{"compound": "CaH7Na5", "space_group": "Cmcm, no. 63", "method": "r²SCAN shifted to the HSE06 gap", "direct absorption edge (α = 1 μm⁻¹) [eV]": 4.91, "computed E_onset − Eg [eV]": 0.72, "direct absorption edge (α = 10 μm⁻¹) [eV]": 5.45, "direct-transition absorption coefficient α(589 nm) [per μm]": 0.00, "theoretical maximum power conversion efficiency of a 0.5 μm thick solar cell from direct absorption [%]": 0.0}
{"compound": "FHoSe", "space_group": "Pnma, no. 62", "method": "r²SCAN shifted to the HSE06 gap", "remark": "4f levels left out", "direct absorption edge (α = 1 μm⁻¹) [eV]": 3.34, "computed E_onset − Eg [eV]": 0.45, "direct absorption edge (α = 10 μm⁻¹) [eV]": 3.88, "direct-transition absorption coefficient α(589 nm) [per μm]": 0.00, "theoretical maximum power conversion efficiency of a 0.5 μm thick solar cell from direct absorption [%]": 2.1}
{"compound": "F7Hg3Tl", "space_group": "C2/m, no. 12", "method": "r²SCAN shifted to the HSE06 gap", "direct absorption edge (α = 1 μm⁻¹) [eV]": 3.40, "computed E_onset − Eg [eV]": 0.29, "direct absorption edge (α = 10 μm⁻¹) [eV]": 3.74, "direct-transition absorption coefficient α(589 nm) [per μm]": 0.00, "theoretical maximum power conversion efficiency of a 0.5 μm thick solar cell from direct absorption [%]": 1.5}
{"compound": "C8H8B2F4", "space_group": "P21/c, no. 14", "method": "r²SCAN+rVV10 shifted to the HSE06 gap", "direct absorption edge (α = 1 μm⁻¹) [eV]": 3.90, "computed E_onset − Eg [eV]": 0.01, "direct absorption edge (α = 10 μm⁻¹) [eV]": 4.02, "direct-transition absorption coefficient α(589 nm) [per μm]": 0.00, "theoretical maximum power conversion efficiency of a 0.5 μm thick solar cell from direct absorption [%]": 0.1}
{"compound": "Ba4PbBr10", "space_group": "Immm", "method": "r²SCAN+rVV10 shifted to the HSE06 gap", "direct absorption edge (α = 1 μm⁻¹) [eV]": 4.70, "computed E_onset − Eg [eV]": 0.12, "direct absorption edge (α = 10 μm⁻¹) [eV]": 4.91, "direct-transition absorption coefficient α(589 nm) [per μm]": 0.00, "theoretical maximum power conversion efficiency of a 0.5 μm thick solar cell from direct absorption [%]": 0.0}
{"compound": "C6H17Cl3GeO2P2", "space_group": "P-1", "method": "r²SCAN+rVV10 shifted to the HSE06 gap", "direct absorption edge (α = 1 μm⁻¹) [eV]": 4.67, "computed E_onset − Eg [eV]": 0.03, "direct absorption edge (α = 10 μm⁻¹) [eV]": 4.67, "direct-transition absorption coefficient α(589 nm) [per μm]": 0.00, "theoretical maximum power conversion efficiency of a 0.5 μm thick solar cell from direct absorption [%]": 0.0}
{"compound": "F7Na3Np", "space_group": "Cm, no. 8", "method": "r²SCAN shifted to the HSE06 gap", "direct absorption edge (α = 1 μm⁻¹) [eV]": 4.28, "computed E_onset − Eg [eV]": 0.08, "direct absorption edge (α = 10 μm⁻¹) [eV]": 7.46, "direct-transition absorption coefficient α(589 nm) [per μm]": 0.00, "theoretical maximum power conversion efficiency of a 0.5 μm thick solar cell from direct absorption [%]": 0.0}
{"compound": "C10H10ClN3O2S", "space_group": "Cc", "method": "r²SCAN+rVV10 shifted to the HSE06 gap", "direct absorption edge (α = 1 μm⁻¹) [eV]": 4.85, "computed E_onset − Eg [eV]": 0.05, "direct absorption edge (α = 10 μm⁻¹) [eV]": 4.87, "direct-transition absorption coefficient α(589 nm) [per μm]": 0.00, "theoretical maximum power conversion efficiency of a 0.5 μm thick solar cell from direct absorption [%]": 0.0}
{"compound": "BeGa2S4", "space_group": "I-42m, no. 121", "method": "r²SCAN shifted to the HSE06 gap", "direct absorption edge (α = 1 μm⁻¹) [eV]": 3.50, "computed E_onset − Eg [eV]": 0.08, "direct absorption edge (α = 10 μm⁻¹) [eV]": 4.35, "direct-transition absorption coefficient α(589 nm) [per μm]": 0.00, "theoretical maximum power conversion efficiency of a 0.5 μm thick solar cell from direct absorption [%]": 1.2}
{"compound": "C10H23N2O2PS2", "space_group": "P-1, no. 2", "method": "r²SCAN+rVV10 shifted to the HSE06 gap", "direct absorption edge (α = 1 μm⁻¹) [eV]": 4.96, "computed E_onset − Eg [eV]": 0.15, "direct absorption edge (α = 10 μm⁻¹) [eV]": 5.08, "direct-transition absorption coefficient α(589 nm) [per μm]": 0.00, "theoretical maximum power conversion efficiency of a 0.5 μm thick solar cell from direct absorption [%]": 0.0}
{"compound": "C12H14O4S3", "space_group": "P-1, no. 2", "method": "r²SCAN+rVV10 shifted to the HSE06 gap", "direct absorption edge (α = 1 μm⁻¹) [eV]": 3.47, "computed E_onset − Eg [eV]": 0.07, "direct absorption edge (α = 10 μm⁻¹) [eV]": 3.48, "direct-transition absorption coefficient α(589 nm) [per μm]": 0.00, "theoretical maximum power conversion efficiency of a 0.5 μm thick solar cell from direct absorption [%]": 1.4}
{"compound": "F6RbSnTl", "space_group": "P-31c, no. 163", "method": "r²SCAN shifted to the HSE06 gap", "direct absorption edge (α = 1 μm⁻¹) [eV]": 5.29, "computed E_onset − Eg [eV]": 0.10, "direct absorption edge (α = 10 μm⁻¹) [eV]": 5.43, "direct-transition absorption coefficient α(589 nm) [per μm]": 0.00, "theoretical maximum power conversion efficiency of a 0.5 μm thick solar cell from direct absorption [%]": 0.0}